Computed values

Calculations on the (0 1 0) surface of ScZr$_{2}$P (scandium zirconium phosphide) in Cmcm, orthorhombic (10.4 Å thick film) with MS-PBEl yield a density of states within about 0.2 eV of the Fermi energy of 1.052 states/eV per atom.
Calculations on LaPdSn in Pnma with DFT-HSE06 yield a calculated E$_{g}$ of 0.00 eV.
Calculations on the (110) surface of MgHgSe2 in I-42d (10.6 Å film) with HSE12 yield an electron affinity (EA) of 3.99 eV.
Calculations on the point defect Ir$_\text{Pt}$ (site 3 of 3) in V-Pt-Pd compound V$_{4}$Pt$_{5}$Pd in P4/mmm, tetragonal (20% Ir-doped) with DFT-r2SCAN yield a density of states within about 0.4 eV of the Fermi energy of 0.791 states/eV per atom.
With DFT-PBEsol, we obtain for the (1 0 0) surface of Hf$_{4}$TiC$_{5}$ (hafnium titanium carbide) in I4/m, tetragonal (10.8 Å thick film) a density of states within about 0.2 eV of the Fermi energy of 0.195 states/eV per atom.
With DFT-PBEsol, we obtain for Y6MnSn2 in P-62m a net magnetic moment μ of 0.01 μ_B/atom.
Calculations on the point defect Zr$_\text{Hf}$ in HfNb$_{3}$WC$_{5}$ (hafnium niobium tungsten carbide) in R3m, rhombohedral (1 of 4 replaced) with rev-vdW-DF2 (remark: doubtful: the cells may differ in a second way, such as a distortion that only some of them made, so their differences needn't come from the stated change) yield a density of states within about 0.4 eV of the Fermi energy of 0.335 states/eV per atom.
Calculations on the (1 0 0) surface of W-Pt-Cu compound WPt$_{4}$Cu$_{3}$ in I4/mmm, tetragonal (3.9 Å thick film) with DFT (LDA) yield a density of states within about 0.2 eV of the Fermi energy of 0.811 states/eV per atom.